Calculated properties

Pnma Ni2Si(001) on P4/mmm TiAl(101) was studied in r2SCAN+rVV10, where its work of separation (WoS) equals 3.98 J/m^2, its smallest cross-interface atomic separation equals 2.19 Å and its work function difference (Ni₂Si minus TiAl) equals 0.32 eV.
C2/m SrBi₂O₄(100) covered by R3̄m KSmS₂(101̄4) was studied in r2SCAN+rVV10, where its work of separation (WoS) equals 0.38 J/m^2, its smallest cross-interface atomic separation equals 2.40 Å and its interfacial dipole equals 0.49 eV.